Calculated properties

When surface reaction Si3H8* → SiH3SiH2* + SiH3* over Si-terminated C54-phase TiSi2(111) pre-covered by 1.7 adsorbed C6H6 per square nanometre (supercell area of 1.82 nm²) is calculated with r2SCAN+rVV10//rev-vdW-DF2 (remark: the same calculation in rev-vdW-DF2 missed its lab check on clean surfaces' barriers; a pose with a barely broken bond is lower; an adsorbed state may be short-lived; it may split as it lands), the transition-state energy relative to the adsorbed reactant is 0.60 eV.

When O on F's site next to interstitial F in CaF2 (space group Fm-3m) (charge 0, C3v symmetry, atom: the defect's F, with 1 O, 7 F and 3 Ca as neighbours) is calculated with DFT (r2SCAN) (remark: the ground state's spin is unsure; the defect has a further local mode, which wasn't calculated), the largest wavenumber from the one-atom partial Hessian (rest of the lattice frozen) is 608 cm-1, the Einstein wavenumber along the intermediate principal axis (all other atoms fixed) is 294 cm-1 and the single-atom vibrational frequency in the softest direction with all other atoms frozen is 293 cm-1.

We ran DFT (r2SCAN) on an interstitial W atom in hydrogenated amorphous carbon (a-C:H) containing 36 at.% H (q = +2, ensemble mean over amorphous models, lowest-energy site in each) (remark: this method missed its lab check; the glass is a bond-switching model; an electronic state is unsure) and found that its d_NN of W is 2.08 Å.

When Zn on Al's site next to a vacancy of Al in α-Al2O3 (space group R-3c) (charge -2, spin 1, about C1 symmetry, nucleus: Al with 6 O at 1.80 to 2.06 Å, 1.87 Å from the atom with the most spin) is calculated with DD-PBE0 on HSE06 geometries (remark: the isotropic part lacks core polarization), the isotropic component of the aluminum-27 hyperfine interaction is -9.81 MHz and the b(²⁷Al) = (A_∥ − A_iso)/2 is 0.60 MHz.

We ran ωB97M-V//r2SCAN+rVV10 on CF4 adsorbed on bare β-Si3N4(0001) (coverage 0.67 per nm², reacted: split into CF2 (on N) and 2 × F (on Si), 2 C-F bonds opened) (remark: not checked against measurements; the surface is metastable, as it has a lower form; other products may be lower) and found that its E_ads for reactive adsorption from the gas phase (negative if exothermic) is -5.64 eV.

We ran r2SCAN + one-dimensional multiphonon theory with HSE06 coupling on a Li–C defect pair (Li_i–C_O) in alpha-quartz SiO2 (space group P3_221, #154) (net magnetization 1 μB (q = +2), 2 μB (q = +1), metastable geometry for q = +1) (remark: one charge is never the lowest (negative U); the pair isn't bound at some charges; one vibration describes it poorly; from an extrapolated curve; near or past the s-wave limit, so it only shows fast capture; such values missed their lab check badly, and real capture can be far faster) and found that its electron trapping cross-section at 300 K, direct multiphonon mechanism, trap charge +2 before capture is 2.4e-13 cm².

We ran HSE06 ΔSCF on r2SCAN+rVV10 geometries on a surface Hf atom (bonded to 3 O and 3 F, and to P of the adsorbate; 2.7 Å below the adsorbate-free surface's top heavy atom) beside intact adsorbed PH3 on amorphous HfO2 with 6.7 F per nm² (coverage 0.84 per nm²) (remark: its lab check passed, but had no case like this; one small patch, and a learned potential made the glass; the surface is metastable, as it has a lower form; a bond of the surface opens; less sure for a transition metal in a compound) and found that its E_B(Hf 4f7/2) − E_B(substrate Hf 4f7/2) is 0.61 eV.

When cyclo[CH2CH2CH2CH2CH2]* → cyclo[CH2CH2CH2CH2CH]* + H* on Al/Ru-terminated RuAl(110) is calculated with rev-vdW-DF2 (remark: not checked against measurements), the reaction energy E_rxn, non-interacting separate adsorbates is -0.19 eV.

We ran r2SCAN on PBEsol geometries on Os on W's site at the 1/2⟨111⟩ 71° mixed dislocation in W (space group Im-3m) (Burgers vector 1/2⟨111⟩, line along ⟨111⟩, glide plane (110), one defect per 8.2 Å of line) (remark: this method missed its lab check) and found that its defect–dislocation interaction energy, with attraction counted as positive is 1.01 eV.

When polar orthorhombic (Pca21) Hf0.5Zr0.5O2 with Sr on 6.25% of the cation sites and W on 6.25% of the cation sites (stress-free, one quasi-random Hf14Zr14Sr2W2O64 cell) is calculated with r2SCAN+rVV10, the crystal volume per cation-sublattice site is 34.02 Å^3 and the mean polar displacement of the anions from their fluorite sites is 0.276 Å.

When polar orthorhombic (Pca21) ZrO2 (clamped to the polar phase's (101) plane at 0% biaxial strain, in its own lowest orientation) is calculated with DFT (r2SCAN) (remark: not checked against measurements), the energy relative to the polar o-phase (Pca2_1) film is 0.0 meV per formula unit.

When HfO2:(Y,H) in the polar Pca2₁ phase, 3.12% cation-site Y and 1.56% anion-site H (stress-free, Hf31YO63H SQS supercell, one configuration) is calculated with hybrid DFT (HSE06) (remark: not checked against measurements), the isotropic aggregate bulk modulus, (K_V + K_R)/2 is 218 GPa and the shear modulus G (VRH) is 116 GPa.

We ran DD-PBE0 on HSE06 geometries on a vacancy–Be defect pair (V_N–Be_Al) in AlN (net charge +1, electron spin 1/2, roughly Cs local symmetry) and found that its N↑ − N↓ summed over all Al atoms is 0.68 electrons, its N↑ − N↓ summed over all Be atoms is 0.05 electrons and its N↑ − N↓ summed over all N atoms is 0.27 electrons.

When grain-boundary Ar in bcc Mo, S3 (111)[1-10] symmetric tilt boundary (0.69 nm² per solute atom) is calculated with RPBE (remark: only its sign in r2SCAN was checked against measurements), the change in ideal work of separation per segregant atom, Rice-Wang thermodynamic model, segregant at its most favourable site on either fracture surface (negative if embrittling) is -6.77 eV.

We ran CCSD(T)//ωB97X-D3(BJ) on the gas-phase dissociative ionization e⁻ + BMe2(CH2Ph) → BMe2 + CH2Ph⁺ + 2 e⁻ (remark: not checked against measurements) and found that its thermodynamic threshold energy at 0 K is 11.14 eV.

We ran hybrid DFT (HSE06) on Cl_O in amorphous In-Ga-Zn-O (In:Ga:Zn = 2:3:1) (in place of an O atom that had two Ga neighbors at 1.85 and 2.02 Å and one In neighbor at 2.09 Å) (remark: a learned potential made the glass; not checked against measurements; one site in one model) and found that its Fermi level, counted upwards from the conduction band minimum, at which the ion takes two electrons and parts into a neutral O vacancy and a distant ion (charge +1) is 0.47 eV.

We ran DFT (r2SCAN) on substitutional Rh on the Ge site (Rh_Ge) in alpha-quartz GeO2 (space group P3_121, #152) and found that its d_NN(Rh–O) at q = +2 is 1.68 Å, its distance of the Rh atom from the lattice site, charge +2 is 0.30 Å, its d_NN(Rh–O) at q = +1 is 1.80 Å, its distance of the Rh atom from the lattice site, charge +1 is 0.35 Å, its d_NN(Rh–O) at q = 0 is 1.88 Å and its distance of the Rh atom from the lattice site, charge 0 is 0.49 Å.

We ran HSE06 on r2SCAN geometries on a Ga atom (neighbours O at 1.79, 1.83 and 1.89 Å; H at 1.66 Å; nearest metal Zn at 3.05 Å; 1.66 Å from the defect) at an O vacancy holding one H (charge 0; as H on metal; the missing O was bonded to 3 Ga; nearest metals Ga at 1.7 Å, Ga at 2.0 Å, Ga at 2.0 Å, Zn at 3.5 Å and Ga at 3.5 Å) in amorphous Ga-Zn-O with Ga:Zn = 2:1 (remark: a learned potential made the glass; this form is never the stable one in HSE06) and found that its l = 0 component of the spin population in the atom's PAW augmentation sphere is 0.029 electrons, its l = 1 projected spin population in the atom's PAW augmentation sphere is 0.051 electrons and its d-orbital spin population in the atom's PAW sphere is 0.011 electrons.

When a S–Ga defect pair (S_As–Ga_As) in GaAs (charge 0, spin 1/2, about C1 symmetry, nucleus: Ga with 1 Ga at 2.43 Å and 3 As at 2.46 to 2.51 Å, 2.43 Å from the atom with the most spin) is calculated with r2SCAN on HSE06 geometries (remark: sensitive to the k-mesh; the isotropic part lacks core polarization; in a test radical the isotropic part was over 25% off the all-electron value), the isotropic hyperfine parameter a(⁶⁹Ga) is 164 MHz and the dipolar hyperfine coupling T(⁶⁹Ga) (A∥ = A_iso + 2T) is 19.7 MHz.

When a vacancy–Li defect pair (V_O–Li_Ga) in beta-Ga2O3 (charge state +1, S = 1/2, at the Ga site coordinated by 4 O (mean bond length 1.84 Å) and the O site coordinated by 3 Ga (mean bond length 1.91 Å), approximately C1 symmetry) is calculated with r2SCAN on HSE06 geometries, the N↑ − N↓ summed over all Ga atoms is -0.02 electrons, the N↑ − N↓ summed over all Li atoms is 0.00 electrons and the N↑ − N↓ summed over all O atoms is 1.03 electrons.

We ran HSE06 band edges on the r2SCAN+rVV10 line-up on a shorted capacitor of polar (Pca21) Hf0.5Zr0.5O2 (001) between Cr(110) electrodes (8 cation planes thick, ordered alloy, bcc Cr strained to fit the film, abrupt single-domain model, polarization counted from cubic fluorite) (remark: this method missed its lab check; the electrode is strained by up to 5.4%) and found that its n-type Schottky barrier with polarisation pointing away from the interface is 2.08 eV, its electron barrier height for polarization directed toward the interface is 2.38 eV, its hole injection barrier at the electrode from which the polarization points away is 3.70 eV and its depth of the valence-band maximum below the electrode Fermi level (P toward the interface) is 3.40 eV.

We ran ωB97M-V/SMD//B3LYP-D4 on the aqueous oxidation of the Si-Ge bond of Si(OH)-Ge at a corner of a ten-atom cage cut from silicon and capped with H, as on a (111) face, with Si elsewhere (a cluster model of SiGe) by peracetic acid (3 additional explicit water molecules, 1 M etchant, stepwise oxidation) (remark: this method missed its lab check; ωB97M-V's barriers for Ge and SiGe are far above those from measured etch rates) and found that its gas-phase electronic energy term in the Gibbs free energy barrier ΔG‡ at 25 °C is 17.1 kJ mol⁻¹, its continuum solvation contribution to the Gibbs energy of activation at 25 °C is 6.2 kJ mol⁻¹, its ZPE correction to the activation free energy at 25 °C is 4.0 kJ mol⁻¹, its thermal enthalpy contribution to the Gibbs free energy of activation at 25 °C is -2.2 kJ mol⁻¹ and its -TΔS term in the Gibbs free energy barrier at 25 °C is 62.9 kJ mol⁻¹.

When GaN (space group F-43m) (in shear on (111) along [11-2], other stresses relaxed) is calculated with DFT (r2SCAN), the strain along the plane normal under 1.4% shear is 0.0 %, the strain along the plane normal under 3.5% shear is 0.0 %, the strain along the plane normal under 7% shear is 0.0 %, the strain along the plane normal under 10.5% shear is -0.1 %, the strain along the plane normal under 14% shear is -0.2 % and the strain along the plane normal under 17.5% shear is -0.4 %.

We ran harmonic transition-state theory on r2SCAN+rVV10//rev-vdW-DF2 on the reaction Al(CH3CH(CH2)CH3)3Cl* + Cu* → Al(CH3CH(CH2)CH3)2Cl* + Cu(CH3CH(CH2)CH3)* on Al/Cu-terminated η2-CuAl(001) (axes b < c < a) (remark: the same calculation in rev-vdW-DF2 missed its lab check on barriers; only an estimate, as no saddle converged) and found that its log10 k_fwd (s⁻¹ per site, unit coverages) at 200 °C is 7.0, its log10 k_fwd (s⁻¹ per site, unit coverages) at 300 °C is 8.1, its log10 k_fwd (s⁻¹ per site, unit coverages) at 400 °C is 8.9 and its log₁₀(k_−1/s⁻¹), reverse step, per site with θ = 1 for each reacting adsorbate, T = 300 °C is -1.7.

When the reaction AlI2* + F* + SiI4(g) → AlI3* + SiFI3(g) at a top Al atom (originally bonded to 5 F) on (11-20)-oriented α-AlF3 (1.39 nm² supercell) is calculated with ωB97M-V//r2SCAN+rVV10 (remark: not checked against measurements; a state may be metastable), the energy change on ligand uptake is 0.68 eV.

We ran HSE06-D3(BJ)//r2SCAN+rVV10 on the reaction Zr(C2H5)2* + F* + Zn(C2H5)2(g) → Zr(C2H5)3* + ZnF(C2H5)(g) at a top Zr atom (originally bonded to 6 F; already out on the surface, 6.4 Å from its lattice site) on fluorinated monoclinic ZrO2(-111), with 18.0 F per nm² (in a rebuilt form of the surface, 1.33 nm² cell) (remark: not checked against measurements; the last uptake includes an O atom's return to its site; the surface has many rebuilt forms, and lower ones may exist; the surface is metastable, as it has a lower form) and found that its energy change on ligand uptake is 1.17 eV.

When an ordered alloy with vanadium at a site fraction x = 1/16 on the ruthenium sublattice of Ru (space group P6_3/mmc, #194) (charge-neutral Ru15V cell with P-6m2 symmetry, under [0001] uniaxial tensile stress, remaining stresses zero) is calculated with RPBE (remark: not checked against measurements; earlier instabilities weren't tested; the pure host has one before its peak), the ideal tensile strength (first maximum of the true stress) is 37.4 GPa, the nominal tensile strain at the stress maximum is 11.2 % and the change in ideal tensile strength relative to the pure host is -6.0 %.

When a surface Ni atom (bonded to H and 5 Si, and to Si of the adsorbate; 0.2 Å above the adsorbate-free surface's top heavy atom) beside intact adsorbed SiH3(NMe2) on bare Pnma-NiSi(010) (shortest cell edge along b) (surface coverage 0.89 nm⁻²) is calculated with r2SCAN on r2SCAN+rVV10 geometries (remark: the thin slab distorts; the surface is metastable, as it has a lower form), the Bader atomic charge q(Ni) in the electronic ground state is -0.17 e and the net Bader charge of the core-ionized nickel atom, core-hole charge included is 0.14 e.

When a Ni–In defect pair (Ni_i–In_Si) in Si (charge -1, atom: Si with 3 Si at 2.32 to 2.33 Å and 1 In at 2.53 Å, 2.5 Å from the defect) is calculated with HSE06 ΔSCF on r2SCAN geometries (remark: such values missed their lab check; one k-point can split like atoms by about 0.3 eV; the frozen core may make Si's shifts 10 to 20% too large), the Si 2p BE shift vs. pristine crystal is -0.86 eV.

We ran r2SCAN+rVV10 on the etch step (*Si)CH3 + H(g) → *Si• + CH4(g) (H• breaking the last C-Si back bond, from the C side; once the site has reacted with 2 H2) on H-terminated 4H-SiC(000-1) (one H per surface C atom) (cell area 0.98 nm²) (remark: on the hexagonally stacked one of this polytype's two terraces; charges from the smooth valence density) and found that its transition-state Bader charge q of the reacting silicon atom is 2.46 e, its transition-state Bader charge q of the reacting carbon atom is -0.39 e and its transition-state Bader charge q of the reacting hydrogen atom is -0.12 e.

When interstitial O in hexagonal La2O3 (space group P-3m1) (net spin 1 μB at charge +1 and 0 μB at charge 0) is calculated with hybrid DFT (HSE06) (remark: one charge is never the lowest (negative U); the host also self-traps holes; from an extrapolated curve; such barriers missed their lab check, and real ones can be far lower), the ΔE_b for hole capture, q = 0 (classical, from potential energy curves along the configuration coordinate) is 0.09 eV and the hole capture barrier from Marcus theory (initial charge state 0) is 0.10 eV.

When an In atom (bonded to 4 O; 3.39 Å from the defect) at an O vacancy holding two H (charge +2; as one H on metal and a hydroxyl; the missing O was bonded to 4 In; nearest metals In at 2.1 Å, In at 2.1 Å, In at 2.4 Å, In at 2.6 Å and In at 3.5 Å) in amorphous In2O3 is calculated with HSE06 on r2SCAN geometries (remark: such values missed their lab check, which had only other elements; a learned potential made the glass; the sign means little, as η is near 1), the ¹¹⁵In C_Q is 297 MHz.